DFT results

tetragonal NbAs (105) surface (space group I4_1md)
functional: r²SCAN
surface energy γ: 1.99 J/m²

cubic TiW3 (space group Fm-3m)
functional: r²SCAN
shear modulus of elasticity: 89 GPa
E: 239 GPa

tetragonal Ti5VFe4 (space group P4/mmm)
functional: r²SCAN
average energy of a set of vacancies: 2.18 eV

tetragonal Sr2Pt4Si2As (space group I-4m2)
functional: r²SCAN
bulk modulus K: 114 GPa